Computed values

| crystal | symmetry | functional | result |
|---|---|---|---|
| In₅Al₃N₄Sb₄ | #160 | GGA-PBEsol | density of states within about 0.4 eV of the Fermi energy 0.319 states/eV per atom |
| Ge₃Te | #123 | r2SCAN meta-GGA | cell volume per atom 23 Å3/atom |